* NbP (001) on a monoclinic ZrO2 (11-1) substrate: r²SCAN+rVV10 with HSE06 band edges (remark: this method failed a lab check: a barrier's change between two metals on one substrate) n-SBH 1.07 eV, p-SBH 4.13 eV
* Ni (100)/Pd7Se2 (001) stack: r²SCAN+rVV10 work of interfacial separation 3.32 J m-2, minimum interfacial distance 2.35 Å, work function difference (film minus the substrate) 0.0886 eV